Simulation summary

crystal; system; method; result
MoO2F2 + CH3OH → MoO2(CH3O)F + HF (gas-phase protonolysis); -; ωB97X-D3(BJ); "new Mo–O bond length in the first product 1.84 Å; Mayer bond order between the newly bonded Mo and O atoms in the first product 0.93; Hirshfeld charge of Mo in the first product 1.04 e; newly formed H–F bond distance in product 2 0.93 Å; Mayer bond index for the H-F bond formed in the second product 0.97"
aqueous species Mn(NH3)5(H2O)²⁺; total spin 5/2 in an octahedral environment; B3LYP-D4/C-PCM with no outer waters; "O–H bond length for the most positively charged H 0.970 Å; E_ZPE 550.7 kJ/mol; number of atoms coordinated to Mn 6"